First-principles data

- cubic Re3Fe2 (space group P4_132, no. 213): r2SCAN d ln μ/d ln V of the magnetic moment μ 1.99, bulk modulus 293 GPa
- trigonal PdIr2F9 (space group P321, no. 150): r2SCAN d ln μ/d ln V of the magnetic moment μ 0.03, bulk modulus 31.3 GPa